Calculated properties

When YAu3B2 (P6/mmm) is calculated with DFT (r2SCAN), the V/N is 15.5 Å³/atom.
When Cu₃NiPt (#44) is calculated with EAM (force field) (remark: without LO-TO splitting), the highest-frequency Γ mode without LO–TO splitting is 276 cm^-1.